Simulation summary

At the r2SCAN+U level, BaTm2NiO5 (space group Pnma) shows an electron effective mass m* of 2.70 m0.

At the r2SCAN+rVV10 level, Na2PuCl5 (space group Cmcm) shows an electron effective mass m* of 13.00 m0.